Simulation summary

| Formula | Space group | Functional | Result |
|---|---|---|---|
| RbK₂AlSb₂ | #72 | r²SCAN+rVV10 | electron effective mass along [100] 0.17 mₑ; electron effective mass me* along the c direction 0.22 mₑ; me* along b 0.27 mₑ |
| V₃AsO₉ | #9 | r2SCAN | effective mass of electrons in the [101̄] direction 1.8 mₑ; me* along b 2.6 mₑ; me* at 22° from [101] 3.5 mₑ |
| K8Sb2Po | Immm | r²SCAN+rVV10 | electron effective mass along [100] 0.19 mₑ; me* along b 0.20 mₑ; electron effective mass me* along the c direction 0.20 mₑ |
| Al₂Te₅ | #87 | r²SCAN+rVV10 | ab-plane effective electron mass 0.58 mₑ; electron effective mass me* along the c direction 0.82 mₑ |
| NaMgInCl6 | P-31c | r²SCAN+rVV10 | ab-plane effective electron mass 0.78 mₑ; electron effective mass me* along the c direction 1.1 mₑ |
| Cs₂LiCr₃F₁₂ | #166 | r²SCAN+U | ab-plane effective electron mass 2.6 mₑ |
| CsTi₃O(PO₄)(P₂O₇)₂ | #8 | r2SCAN | effective electron mass along a* 7.8 mₑ; electron effective mass me* along the c direction 16 mₑ |
| Cs₂Rb₄BiSb | #187 | r²SCAN+rVV10 | ab-plane effective electron mass 0.20 mₑ; electron effective mass me* along the c direction 0.10 mₑ |
| BaZnB2O5 | C2 | r2SCAN | me* at 17° from [101] 0.44 mₑ; me* along b 0.56 mₑ; me* at 6° from [101̄] 0.61 mₑ |
| KBiP₄O₁₂ | #4 | r2SCAN | me* at 6° from [101̄] 1.7 mₑ; me* along b 2.4 mₑ; me* at 11° from [101] 4.9 mₑ |
| Ni2P2O7 | C2/m | r²SCAN+U | me* (30° from [100]) 2.4 mₑ; me* along b 20 mₑ |
| K₂TbDyS₄ | #10 | r²SCAN+rVV10 | me* along b 0.49 mₑ; me* (3° from [100]) 0.50 mₑ; electron m* at 3° relative to the a–b plane normal 0.72 mₑ |
| Al2V4O9 | C2/c | r²SCAN+U | me* along b 3.1 mₑ; electron m* at 10° relative to the a–b plane normal 12 mₑ |
| C₂H₆N₄S | #15 | r²SCAN+rVV10 | me* at 4° from [101̄] 1.6 mₑ; me* at 3° from [101] 3.1 mₑ; me* along b 7.3 mₑ |
| Sr₂Cu₂TeSF₂ | #99 | r2SCAN | ab-plane effective electron mass 0.37 mₑ; electron effective mass me* along the c direction 0.51 mₑ |
| BaSe₂S | #113 | r²SCAN+rVV10 | ab-plane effective electron mass 0.47 mₑ; electron effective mass me* along the c direction 0.82 mₑ |